Calculated properties

C15 NpFe2 by r²SCAN => nearest neighbours (Fe–Fe) 2.56 Å, nearest neighbours (Np–Fe) 3.00 Å
tetragonal Ca2Ni4RhAs3 (space group No. 115) by r²SCAN => nearest neighbours (Ni–As) 2.32 Å, nearest neighbours (Ni–Rh) 2.41 Å, nearest neighbours (Ca–Ni) 3.08 Å
ZnVF5 (space group P21/c) by r2SCAN+U => nearest neighbours (V–F) 1.88 Å, nearest neighbours (Zn–F) 1.94 Å
SrHgI2 (space group R-3m) by r2SCAN+rVV10 => nearest neighbours (Sr–I) 3.27 Å, nearest neighbours (Hg–I) 3.95 Å